Calculated properties

Within LAK on r²SCAN geometries, a Ga atom (neighbours O at 1.86, 1.86 and 1.89 Å; nearest metal Zn at 3.18 Å; 1.78 Å from the defect) with the most spin in its sphere at an O vacancy (charge +1; the missing O was bonded to 2 In and 1 Ga; nearest metals Ga at 1.8 Å, In at 2.4 Å, In at 3.0 Å, Zn at 3.1 Å and In at 3.4 Å) in low-density a-InGaZnO₄ (ρ = 5.53 g/cm³) (remark: a learned potential made the glass; it may ionize in a larger cell; this form is never the stable one in HSE06) is found to have a net s spin on the atom (in its PAW sphere) of 0.123 electrons, a net p spin on the atom (in its PAW sphere) of 0.094 electrons and a net d spin on the atom (in its PAW sphere) of 0.006 electrons.
Within LAK on r²SCAN geometries, an O atom (neighbours Zn at 2.06 Å (which has 5 O), In at 2.12 Å (4 O), In at 2.19 Å (5 O), In at 2.26 Å (6 O); 2.67 Å from the defect) at an O vacancy (charge +1; the missing O was bonded to 3 In; nearest metals In at 2.1 Å, In at 2.2 Å, In at 2.3 Å, Ga at 3.0 Å and Ga at 3.4 Å) in In-Ga-Zn oxide (amorphous, 3:2:1 metal atomic ratio) (remark: a learned potential made the glass; it may ionize in a larger cell; this form is never the stable one in HSE06) is found to have a net s spin on the atom (in its PAW sphere) of 0.006 electrons and a net p spin on the atom (in its PAW sphere) of 0.062 electrons.